Task: estimate the r2SCAN-D4/SMD//B3LYP-D4 with no outer waters result for the aqueous conversion of [Ga(C2H3N3)(OH)(H2O)4]²⁺ (octahedral, singlet, ligand bound by 1 ring N, protonated at ring N) to [Ga(C2H3N3)(OH)(H2O)3]²⁺ (trigonal bipyramidal, singlet, ligand bound by 1 ring N, protonated at ring N) (balanced by liquid water; ligand, in any protonation state: 1,2,3-triazole) (remark: not checked against measurements).
Answer: standard Gibbs energy change at 25 °C 20.3 kJ/mol

Q: What does PBE0-D3(BJ) give for the gas-phase reaction AlEtCl2 → AlCl2 + Et (remark: not checked against measurements)?
A: The bond dissociation enthalpy at 298 K is 310.8 kJ/mol and the reaction entropy at 298 K and 1 bar is 178 J/(mol K).